DFT results

| crystal | space group | system | theory | remark | substitution energy [eV] |
|---|---|---|---|---|---|
| rhombohedral In₃Te₄ | R-3m | Al at the In position (site 1 of 2), 1-in-12 replacement | r2SCAN+D3(BJ) | - | 0.18 |
| orthorhombic Ba₂Ag₃GaAl₄ | C222 | La at the Ba position, 1-in-6 replacement | r2SCAN+D3(BJ) | doubtful: it includes the strain energy of another functional's geometry | -0.82 |
| MgAg2Zn | Fm-3m | Au substituting for Mg, 1 in 8 | DFT-PBEsol | doubtful | 0.67 |
| tetragonal VMoO₅ | P4/n | K at the Mo position, 1-in-4 replacement | r2SCAN-L | doubtful: it includes the strain energy of another functional's geometry | 4.06 |
| Mn2FeCoN4 | I-4 | Cd substituting for Co, 1 in 4 | hybrid DFT (HSE06) | - | 1.65 |
| rhombohedral BiAlO3 | R3c | Cr substituting for Al, 1 in 8 | DFT (r2SCAN) | - | 2.23 |
| orthorhombic Zn₃Se₂Te | Imm2 | I at the Se position, 1-in-10 replacement | MS1 | doubtful: it includes the strain energy of another functional's geometry | 2.11 |
| trigonal Pt₂Ge | P31m | Au at the Pt position (11-fold site), 1-in-18 replacement | hybrid DFT (HSE06) | - | 0.63 |
| 2H-WTe2 | P63/mmc | Cl substituting for Te, 1 in 16 | hybrid DFT (HSE06) | doubtful: it includes the strain energy of another functional's geometry | 0.35 |
| rhombohedral In₅Al₃As₄Sb₄ | R3m | Te at the Sb position (site 4 of 4), 1-in-12 replacement | DFT (r2SCAN) | doubtful | 0.38 |
| hexagonal Zr₅Sn₃C | P6₃/mcm | Pb at the Sn position, 1-in-12 replacement | DFT-PBEsol | - | 0.77 |
| cubic Ti₂Ni | Fd-3m | Pd at the Ni position, 1-in-8 replacement | MS1 | doubtful: it includes the strain energy of another functional's geometry | -0.46 |
| hexagonal NbAu₂ | P6/mmm | Fe at the Au position, 1-in-18 replacement | DFT (r2SCAN) | - | 0.67 |
| stannite Cu₂HgSnSe₄ | I-42m | Nb at the Sn position, 1-in-4 replacement | DFT-PBEsol | - | 0.00 |
| L12 AuCu₃ | Pm-3m | W at the Cu position, 1-in-24 replacement | rev-vdW-DF2 | doubtful: it includes the strain energy of another functional's geometry | 2.18 |
| orthorhombic Zr₃NiO | Cmcm | Si at the Ni position, 1-in-6 replacement | N12 | - | -1.12 |
| monoclinic PdNi₄Cu₃ | P2/c | Au at the Cu position (site 1 of 2), 1-in-12 replacement | DFT-PBEsol | - | 0.26 |
| infinite-layer CaCuO₂ | - | S at the O position, 1-in-16 replacement | r2SCAN+D4 | - | 3.13 |
| orthorhombic TiPdSi | Pnma | Nb at the Ti position, 1-in-8 replacement | r2SCAN-L | - | 0.44 |
| ScHfIr2 | P4/mmm | Ag substituting for Ir, 1 in 16 | DFT-PBEsol | - | 1.57 |
| SrInB2O6 | R-3 | Al substituting for B, 1 in 8 | hybrid DFT (HSE06) | doubtful: it includes the strain energy of another functional's geometry | -0.20 |
| tetragonal Mg₂MnIr₅B₂ | P4/mbm | Cu at the Ir position (4-fold site), 1-in-20 replacement | SevenNet-0 (machine-learned potential) | not the ground state | 0.51 |
| stannite Cu2HgSiTe4 | I-42m | Sn substituting for Te, 1 in 16 | r2SCAN+rVV10 | - | 1.49 |
| β-Al₂TiO₅ | Cmcm | Ir at the Al position, 1-in-12 replacement | DFT-PBEsol | - | 7.41 |